{"compound": "aqueous [WOCl(OH)3(H2O)]⁻", "system": "distorted octahedral, doublet", "method": "ωB97M-V/SMD//B3LYP-D4 with no outer waters", "IAO-derived charge on the tungsten atom [e]": 1.80, "Knizia IAO charge on the ligated Cl atom [e]": -0.60, "average intrinsic atomic orbital (IAO) charge per OH ligand [e]": -0.52, "IAO atomic charge of the oxido ligand [e]": -0.73, "IAO fragment charge of coordinated H2O [e]": 0.09, "partial charge on the most positive H atom from intrinsic atomic orbital analysis [e]": 0.422}
{"compound": "[WF5(OH)]⁻ dissolved in water", "system": "octahedral, doublet", "method": "ωB97M-V/SMD//B3LYP-D4 with no outer waters", "IAO-derived charge on the tungsten atom [e]": 2.22, "IAO atomic charge averaged over the F ligands [e]": -0.56, "net charge of the coordinated OH group in the intrinsic atomic orbital basis [e]": -0.41, "partial charge on the most positive H atom from intrinsic atomic orbital analysis [e]": 0.406, "spin density condensed to the tungsten atom": 0.87}